Computed values

crystal, space group, system, functional, remark, result
α-cristobalite SiO₂(101) surface with 4.9 single silanol groups/nm², -, "reaction O-GeH3* + H2O → O-GeH2(OH)* + H2 (co-reactant's ligand exchange; following O-H* + Ge2H6 → O-GeH3* + GeH4; the grafted Ge is bonded to one O of the surface; GeH3 = germyl), 1.63 nm² supercell", transition-state theory on HSE06-D3(BJ)//r2SCAN+rVV10, r2SCAN+rVV10 missed its lab check on barriers, log10 of the first-order rate constant in s⁻¹ for barrier crossing from the adsorbed state at 300 °C -5.0; log10 of the first-order rate constant in s⁻¹ for barrier crossing from the adsorbed state at 400 °C -2.8
monoclinic HfO₂(1̄11) hydroxylated to 2.3 bridged and 2.3 terminal OH groups/nm², -, "surface O atom (bonded to 3 Hf, and to Ti of the adsorbate; 1.1 Å below the adsorbate-free surface's top heavy atom) beside the adsorbed product of the step O-H* + O-Ti(OiPr)3* → (O)2Ti(OiPr)2* + iPrOH (earlier: Ti(OiPr)4 binds at O-H and loses OiPr as iPrOH), adsorbed at a surface density of 0.76 × 10¹⁴ per cm²", r2SCAN+rVV10, the product may have lower forms, O-Hf bond length (min) 2.06 angstrom; O-Hf bond length (max) 2.36 angstrom; O–Ti bond length to the adsorbate 2.29 angstrom
corundum (aluminium oxide), -, "(Hf_Al–Oᵢ) defect complex, charge +1, atom: Hf with 7 O at 1.99 to 2.25 Å, part of the defect", r2SCAN meta-GGA, -, ground-state Bader charge of Hf 2.60 e
amorphous In-Ga oxide (In:Ga = 1:5), -, "O atom (neighbours Ga at 1.86 Å (which has 4 O), Ga at 1.91 Å (4 O), Ga at 1.94 Å (4 O); 2.72 Å from the defect) at an O vacancy with one H 3.0 Å away (charge -1; as H on metal; the missing O was bonded to 3 Ga; the metals nearest to the vacant site are Ga at 1.4 Å, Ga at 1.7 Å, Ga at 2.2 Å, Ga at 3.5 Å and Ga at 3.5 Å)", r2SCAN meta-GGA, "such values missed their lab check; a learned potential made the glass; metals trap two of the electrons, and in HSE06 such forms are almost never as stable as charge +1; includes a lasting rearrangement of the glass", ¹⁷O NMR quadrupolar coupling parameter C_Q 6.55 MHz; electric field gradient asymmetry parameter 0.22
gallium(III) nitride (GaN), -, "(In_Ga–V_Ga) defect complex, charge -2, spin 1/2, about Cs symmetry, nucleus: N with 3 Ga at 1.85 to 1.86 Å, 3.41 Å from the atom with the most spin, mean of 2 alike", r2SCAN on HSE06 geometries, in a test radical the isotropic part was over 25% off the all-electron value, isotropic ¹⁴N hfcc 6.00 MHz; axial part b of the ¹⁴N hyperfine interaction (A∥ = a_iso + 2b) 2.93 MHz
4H-silicon carbide, -, "S_C defect, 4H polytype, charge +1, spin 1/2, on the hexagonal site of C, about Cs symmetry, nucleus: Si with 4 C at 1.87 to 1.89 Å, 3.12 Å from the atom with the most spin, mean of 2 alike", DD-PBE0 on HSE06 geometries, -, net spin within the atom's Voronoi cell 0.015 electrons
bare TiN(100), -, "W atom (in F4W; bonded to 4 F, and to N and 2 Ti of the surface) of the adsorbed product of the step WF5* → WF4* + F* (earlier: WF6 dissociates at its bond to F), coverage 0.86 per nm²", r2SCAN ΔSCF on r2SCAN+rVV10 geometries, not checked against measurements; the product may have lower forms; less sure for a transition metal in a compound, "W 4f7/2 BE shift from W with 6 bonded F neighbors in WF₆ vapor (WF of the adsorbate-free surface added) -10.97 eV; tungsten 4f7/2 chemical shift (initial-state part, relative to tungsten bonded to 6 F in WF₆ vapour, after adding the work function of the surface without adsorbates) -6.38 eV; final-state (FS) term of the W 4f7/2 CLS (ref. W bound to 6 F in WF₆ gas, adsorbate-free surface WF added) -4.59 eV"
Cl-doped cubic SrTiO₃ (Pm-3m) with 4.17% of the O sites substituted (2.1×10²¹ cm⁻³), -, "neutral dopants on a regular lattice, r2SCAN cell of the dopant-free crystal, SOC off", r2SCAN meta-GGA, not checked against measurements, computed host Eg without dopants 2.279 eV
heavily vanadium-doped 3C-SiC (F-43m) with 1.56% silicon-site substitution (7.6×10²⁰ cm⁻³), -, "ordered neutral dopants, r2SCAN lattice parameters of the pristine host, site symmetry -42m, spin-orbit coupling neglected", TASK on r2SCAN geometries, not checked against measurements, computed host Eg without dopants 1.990 eV
hydroxylated monoclinic ZrO₂(1̄11) surface (4.5 bridging OH/nm²), -, "surface O atom (bonded to 3 Zr, and to Si of the adsorbate; 0.8 Å below the adsorbate-free surface's top heavy atom) beside intact adsorbed Si(OEt)4, adsorbed at a surface density of 0.75 × 10¹⁴ per cm²", r2SCAN ΔSCF on r2SCAN+rVV10 geometries, "its lab check passed, but had no case like this; a bond of the surface opens", "O 1s core-level binding energy (CLBE, from the surface's pre-adsorption vacuum level, aligned to one measured peak) 535.55 eV; binding energy offset of the oxygen 1s photoemission peak from the substrate's own peak 0.89 eV; O 1s core-level shift excluding final-state screening, relative to the same line of the substrate 0.44 eV; screening component of the substrate-referenced oxygen 1s binding-energy shift 0.45 eV"
ruthenium metal (Ru), P6₃/mmc, "ordered alloy with Ti substituting for 1 of 16 Ru atoms, charge-neutral Ru₁₅Ti cell with P6̄m2 symmetry, under [0001] uniaxial tensile stress, remaining stresses zero", RPBE, -, σ_true at 15% tensile strain 31.9 GPa
otherwise clean GaSb(110) surface, -, "reaction Cl* + H* → HCl(g) (recombinative desorption) at two bonded surface atoms (Ga-Cl and Sb-H), 1.58 nm² surface cell", transition-state theory on HSE06-D3(BJ)//r2SCAN+rVV10, r2SCAN+rVV10 missed its lab check on barriers, log10 of the rate constant in s⁻¹ at 400 °C 3.4; log10 of the rate constant in s⁻¹ at 550 °C 5.2; log10 of the rate constant in s⁻¹ at 700 °C 6.4